We ran PBEsol on the (010) surface of Mn2Fe3Pd in C2/m (7.0 Å film) (remark: doubtful) and found that its surface energy is 2.9 J/m².
We ran HSE12s on the Cu$_\text{Au}$ defect in In$_2$Au$_2$Sn in #164 (1 in 12) and found that its density of states within about 0.4 eV of the Fermi level is 0.378 states/eV per atom.
We ran LDA on NiSe in #136 and found that its density of states within about 0.2 eV of the Fermi level is 0.757 states/eV per atom.
When the V$_\text{Te}^{0}$ defect in IrPd$_2$Te$_6$ in #162 (27-atom cell, from the pure elements) is calculated with vdW-DF-cx (remark: doubtful: it includes the strain energy of another functional's geometry), the formation energy is 2.3 eV.
We ran MVS on a neutral La interstitial in SrLa2AlO in P4/mmm (30-atom cell) and found that its density of states within about 0.4 eV of the Fermi level is 0.564 states/eV per atom.
When a (100)-oriented surface of Sr$_2$Ca$_2$Bi$_2$S in #139 (5.2 Å film) is calculated with r²SCAN, the surface energy is 0.5 J/m².
When the Ca$_\text{Co}^{0}$ defect in Ca$_3$CoRhO$_6$ in #167 (44-atom cell, from the pure elements) is calculated with LDA (remark: doubtful: it includes the strain energy of another functional's geometry), the formation energy is -5.1 eV.
When S substituting for O (next to 3 Ge) in GeSiO4 in Pmmm (1 in 32) is calculated with mBEEF (remark: doubtful: it includes the strain energy of another functional's geometry), the substitution energy is 6.9 eV.
We ran N12 on a (010)-oriented surface of Zr$_4$Co in #72 (12.6 Å film) and found that its density of states within about 0.2 eV of the Fermi level is 1.322 states/eV per atom.
We ran PET-MAD-S 1.6 (machine-learned potential) on a neutral Ti-on-In antisite in HfTiInN in P-3m1 (32-atom cell, from the pure elements) and found that its formation energy is 0.9 eV.
We ran LDA on In substituting for Al (next to 6 Al, 3 Co, 2 Ni and 3 Rh) in RhCoNiAl3 in P3m1 (16.7% In) (remark: doubtful) and found that its net spin moment of the cell is 0.618 μB.
We ran PBEsol on the P$_\text{B}$ defect (6-fold site) in TaFeB in #157 (1 in 9) (remark: doubtful) and found that its net spin moment of the cell is 0.002 μB.